Compound  Space group  Case  Theory  Theoretical direct band gap [eV]
ordered Cd0.6Hg0.4S(010) slab  Imm2, no. 44  10.3 Å thin film  HLE17  1.986